DFT results

We ran DFT (PBEsol) on Zr diffusion along the Σ13 (320)[001] symmetric tilt grain boundary in fcc Cu (remark: the same calculation in r2SCAN missed its lab check) and found that its vacancy-mediated migration barrier of substitutional Zr on Cu sites along [001], as an Zr–vacancy pair is 1.53 eV, its vacancy-mediated migration barrier of substitutional Zr on Cu sites along [2-30], as an Zr–vacancy pair is 2.23 eV and its diffusion barrier of the Zr interstitial or interstitialcy along [001] is 1.88 eV.